r²SCAN predicts that a regular Hf atom (as a self-trapping site) near the interface of HfO2/SiO2 on Si(110) (1.8 Å into the amorphous HfO2 from interface 3, the second interface of SiO2 with HfO2, at a site bonded to 5 O) (remark: one site in one model; shallow levels aren't counted) has a thermodynamically stable charge state across the entire band gap of Si of 0.00 e.
r²SCAN predicts that a Si dangling bond (backed by two O and one Si) with added SH near the interface of SiO2 on Si(001) (model 2) (0.9 Å into the amorphous SiO2 from interface 1) (remark: one site in one model; shallow levels aren't counted; a lower structure may be missing; its depth differs with its charge) has a thermodynamically stable charge state across the entire band gap of Si of 0.00 e.